DFT results

crystal & symmetry & case & functional & remark & lowest optical phonon at the zone centre (negative if imaginary) [cm⁻¹] \\
\hline
hexagonal Ta$_4$InSnC$_2$ & P$\bar{6}$m2 & - & PET-OMAD-S (machine-learned potential) & - & 49.28 \\
trigonal InCdCrBr$_6$ & P312 & - & SevenNet-l3i5 (machine-learned potential) & - & 30.02 \\
tetragonal LuGaAl$_2$O$_6$ & P4/mmm & - & SevenNet-l3i5 (machine-learned potential) & - & -348.6 \\
InAl2 & P-3m1 & - & PET-MAD-S 1.6 (machine-learned potential) & - & 51.37 \\
monoclinic C$_8$H$_7$NO$_2$ & P2$_1$ & P = 1 GPa & rVV10 & - & 53.95 \\
MgMnFe2N & P4/mmm & - & MACE-MPA-0 (machine-learned potential) & - & 110.7 \\
rhombohedral ZnIn$_4$Sb$_4$S & R3m & - & PET-OMat-S (machine-learned potential) & - & -35.19 \\
Ca2CoPt3 & R-3m & - & hybrid DFT (HSE06) & not the ground state & 65.07 \\
KIrTe2 & P-3m1 & - & DFT (PBEsol) & - & 89.88 \\
hexagonal NdCuPb & P6$_3$/mmc & - & SevenNet-0 (machine-learned potential) & not the ground state & -54.22 \\
orthorhombic Ba$_2$Lu$_2$Se$_5$ & Ima2 & - & SevenNet-0 (machine-learned potential) & - & 34.46 \\
orthorhombic La$_4$Y$_4$SnGe$_3$N$_2$ & Amm2 & - & MACE-MPA-0 (machine-learned potential) & - & 32.31 \\